Computed values

DD-PBE0 on HSE06 geometries gives Si-site Zn in zinc-blende SiGe (an ordered alloy, charge -1, spin 1/2, about Cs symmetry, nucleus: Ge with 4 Si at 2.40 to 2.41 Å, 3.89 Å from the atom with the most spin, mean of 2 alike) (remark: probably depends on the cell's size) a spin-up minus spin-down electron count in the atom's Voronoi cell of 0.027 electrons.

harmonic transition-state theory on RPBE//rev-vdW-DF2 predicts that Al(CH$_3$CH(CH$_2$)CH$_3$)2(CH$_2$CHCH$_2$)* → Al(CH$_3$CH(CH$_2$)CH$_3$)2* + CH$_2$CHCH$_2$* over Al-terminated NiAl(100) has a lg(k$_{fwd}$/s⁻¹) at 200 °C of 13.0, a lg(k$_{fwd}$/s⁻¹) at 300 °C of 13.1, a lg(k$_{fwd}$/s⁻¹) at 400 °C of 13.1, a base-10 logarithm of the per-site reverse rate constant in s⁻¹ at 300 °C and unit coverages of 5.7 and a log₁₀ of the surface reaction probability per collision from the gas phase at 300 °C of 0.0.

r2SCAN+rVV10 with HSE06 band edges gives the Cl interstitial in galena (lead sulphide) [Fm-3m] (remark: a lower state may be missing; the guest may have taken a host atom's site; spin-orbit coupling matters here, and is left out; this method missed its lab check) a (+1/-1) thermodynamic transition level above the valence band edge of 0.49 eV and a (+1/-1) thermodynamic transition level below the conduction band edge of 0.32 eV.

r2SCAN+rVV10//rev-vdW-DF2 predicts that CH$_2$CHCH$_2$ adsorbed on the Si-terminated NiSi$_2$(111) surface precovered with 2.6 Si atoms/nm² (1.15 nm² cell) (remark: the same calculation in rev-vdW-DF2 missed its lab check on clean surfaces) has a formation energy w.r.t. CH$_4$(g) + H$_2$(g) of 2.41 eV and a change in E$_{ads}$ with respect to the pristine surface (positive = less strongly bound) of -0.01 eV.

HSE06 on r2SCAN geometries gives a Ga atom (bonded to 4 O; 3.88 Å from the defect) at interstitial H (charge -1; as a hydroxyl; nearest metals Ga at 2.4 Å, Ga at 2.5 Å, Ga at 2.7 Å, Ga at 2.9 Å and Ga at 3.2 Å) in Ga$_2$O$_3$ in the amorphous phase (remark: such values missed their lab check; a learned potential made the glass; metals trap two of the electrons; includes a lasting rearrangement of the glass) a nuclear quadrupole coupling constant C_Q of ⁷¹Ga of 15.9 MHz.

LAK on r2SCAN geometries predicts that F_O-doped MgZnO$_2$ (Pmc21) at 6.25% site fraction, 2.6×10²¹ F/cm³ (ordered alloy, periodic array of neutral dopants, site beside 2 Mg and 2 Zn, at the undoped r2SCAN lattice, site symmetry m, no spin-orbit coupling) (remark: not checked against measurements) has a computed forbidden energy gap of the dopant-free host of 2.852 eV.

HSE06 ΔSCF on r2SCAN+rVV10 geometries predicts that a Si atom (in a molecule with no bond to the surface; bonded to 4 O) of intact adsorbed Si(OEt)4 on α-cristobalite SiO2(101) with 2.4 OSiMe3 and 2.4 OH per nm² (coverage 0.61 per nm²) (remark: not checked against measurements; one of several forms of this termination) has a core-level Si 2p3/2 binding-energy shift (relative to Si bonded to 4 O in gaseous Si(OEt)4) of -0.21 eV.

DFT (PBEsol) gives Cl diffusion along the coincidence interface of Mo(110) with Si-terminated 3C-SiC(111) (matched at 6:5 surface cells, rotated by 19.5°, SiC strained by 2.3% and 0.2%) (remark: the same calculation in r2SCAN missed its lab check; an idealized interface; may depend on the cell's width) a change in diffusion activation energy from bulk to boundary (direction of lowest activation energy) of -0.92 eV and a ΔQ + E$_{seg}$ for the direction of lowest activation energy, with ΔQ = Q$_{gb}$ − Q$_{bulk}$ of -3.03 eV.

PW6B95-D3(BJ)//ωB97X-D3(BJ) gives the formation of CoH(CH$_3$O)(CO)$_3$ from Co(CO)$_3$ and CH$_3$OH by gas-phase oxidative addition (remark: the same calculation in ωB97M-V missed its lab check on transition metals' reaction enthalpies; the path may end in a higher isomer of the product) a ΔH$_{rxn}$ at 298 K of 41.2 kJ/mol.

r2SCAN+rVV10 gives the AbC AbC-stacked HfSSe/ZrS$_2$ heterobilayer with HfSSe on top, ordered S-Hf-Se from the bottom (sites lettered from the bottom, anions in capitals, strained to a common lattice) (remark: not checked against measurements) a vertical separation between the closest atomic planes of neighboring layers of 3.018 Å, an electrostatic potential difference (vacuum above minus vacuum below) of -20.2 mV, an interlayer shear frequency ω$_S$ in the rigid-layer model of 17.7 cm-1, an interlayer breathing mode frequency in the rigid-layer approximation of 34.8 cm-1 and a net electron gain of the top layer from the bottom layer of -0.88 ×10¹² cm⁻².

r2SCAN meta-GGA predicts that substitutional P on an Mo site at the coincidence interface between tetragonal MoSi$_2$(110) and Ru(0001) (substituting on the most open Mo site, one solute atom per 1.24 nm², matched at 7:19 surface cells, rotated by 4.2°, Ru strained by 1.6% and 1.3%) (remark: not checked against measurements; an idealized interface, with no sites tried inside the Ru) has a segregation energy relative to a substitutional site in bulk MoSi$_2$ (negative = favorable segregation) of -3.42 eV.

r2SCAN+rVV10 with HSE06 band edges gives Hf-site Ir in 1T-hafnium disulphide (in the growth that favours it most, with chemical potentials relative to the elements of -0.39 eV for Ir and -4.21 eV for Hf) (remark: the defect may not keep this charge in a larger cell; not checked against measurements) a ΔE$_f$(q = +1) with the Fermi energy at the VBM of 1.74 eV.

r2SCAN+rVV10 predicts that an O atom (in ClMoO2; bonded to Mo; one of 2 alike) of the adsorbed product of the step C-H* + MoO2Cl2 → C-MoO2Cl* + HCl on diamond(111) with a full monolayer of H, one on each top C (coverage 1.14 per nm²) (remark: the product may have lower forms) has an internuclear distance of the oxygen-molybdenum bond of 1.68 Å and a height z (z = 0 at the top heavy atom of the adsorbate-free surface) of 2.8 Å.

r2SCAN meta-GGA gives a substitutional Na impurity in W (wolfram) [Pm-3n] (the lowest of the inequivalent sites) (remark: not checked against measurements) a solution energy of Na relative to bulk Na of 4.33 eV.

transition-state theory with Eckart tunneling on PW6B95-D3(BJ)//ωB97X-D3(BJ) predicts that the gas-phase protolysis NbF5 + HBr → NbBrF4 + HF (remark: the same calculation in ωB97M-V missed its lab check on rates) has a log10(k$_∞$/cm³ molecule⁻¹ s⁻¹) at 100 °C of -17.8, a log10(k$_∞$/cm³ molecule⁻¹ s⁻¹) at 200 °C of -16.8, a log10(k$_∞$/cm³ molecule⁻¹ s⁻¹) at 300 °C of -16.1 and a log10(k$_∞$/cm³ molecule⁻¹ s⁻¹) at 400 °C of -15.6.

PBEsol on r2SCAN geometries gives Pd on N's site in VN [P-6m2] (rich limits set by the pure elements or spontaneous vacancies, ignoring other compounds) (remark: not checked against measurements) a solution energy of Pd under V-rich conditions, relative to bulk Pd of 7.24 eV and a solution energy of Pd under N-rich conditions, relative to bulk Pd of 10.00 eV.